Ba2Rh2Si5Ge in Amm2 | r²SCAN | mean interatomic distance between silicon and its 4 nearest neighbouring atoms: 2.542 Å
Sn5GeSi3C in No. 8 | r²SCAN | mean interatomic distance between silicon and its 4 nearest neighbouring atoms: 2.564 Å | mean interatomic distance between carbon and its 4 nearest neighbouring atoms: 2.297 Å